{"compound": "Ni2CuTi", "space_group": "I4/mmm", "method": "DFT (r2SCAN)", "ΔEf [eV/atom]": -0.34}